Within GGA-PBE, Mg4Rh6Co3Pd (space group P63/mmc) is found to have a formation energy per atom of 0.0 eV per atom. Within PET-OMat-S (machine-learned potential), Ni4SiGe (space group P-6m2) is found to have a formation energy per atom of -0.4 eV per atom. Nb2CoAlS2 (space group Pm) was studied in GGA-PBEsol, where its formation energy per atom equals -0.7 eV per atom. YTaS4 (space group C2/c) was studied in SevenNet-l3i5 (machine-learned potential), where its formation energy per atom equals -1.3 eV per atom. Zr5C2As3 (space group R-3m) was studied in LAK (remark: doubtful: it includes the strain energy of another functional's geometry), where its formation energy per atom equals -0.9 eV per atom. zincblende tin carbide (space group F-43m) was studied in MACE-MPA-0 (machine-learned potential), where its formation energy per atom equals 0.7 eV per atom. YSc2AlN4 (space group P2/m) was studied in PET-OMAD-S (machine-learned potential), where its formation energy per atom equals -1.7 eV per atom. Cd6S2Se3Te (space group P3m1) was studied in WC, where its formation energy per atom equals -0.5 eV per atom.